{"compound": "rhombohedral ZrSn3S8", "space_group": "R-3m", "system": "P_S center (next to 3 Sn), 1 in 16", "method": "MACE-MPA-0 (machine-learned potential)", "substitution energy [eV]": 1.74}
{"compound": "chalcopyrite copper aluminum diselenide", "space_group": "I-42d", "system": "Te_Se center, 1 in 16", "method": "MACE-MPA-0 (machine-learned potential)", "substitution energy [eV]": 0.74}
{"compound": "rhombohedral ordered Ga0.5Al0.5P", "space_group": "R3m", "system": "Zn_Al center, 1 in 7", "method": "DFT (LDA)", "remark": "doubtful: it includes the strain energy of another functional's geometry", "substitution energy [eV]": 1.59}
{"compound": "orthorhombic ordered Ta0.5Nb0.5P", "space_group": "Imm2", "system": "S_P center (next to 4 Nb and 2 Ta), 1 in 18", "method": "DFT-PBEsol", "remark": "doubtful", "substitution energy [eV]": -0.32}
{"compound": "rhombohedral ordered SnS1.25Se0.75", "space_group": "R3m", "system": "Al_Sn center (next to 3 S and 3 Se), 1 in 8", "method": "MACE-MPA-0 (machine-learned potential)", "substitution energy [eV]": -0.86}
{"compound": "LiPtGa2", "space_group": "Fm-3m", "system": "Zn substituting for Ga, 1 in 16", "method": "DFT-PBE", "remark": "doubtful: it includes the strain energy of another functional's geometry", "substitution energy [eV]": -0.14}
{"compound": "ordered BiSbS1.5Te1.5", "system": "Pb_Sb center (site 1 of 2) in a sheet, 1 in 4", "method": "DFT-PBE", "substitution energy [eV]": 0.13}
{"compound": "tetragonal Ga2AlPAs2", "space_group": "I-4m2", "system": "Hg_Al center, 1 in 5", "method": "PET-OMat-S (machine-learned potential)", "substitution energy [eV]": 1.74}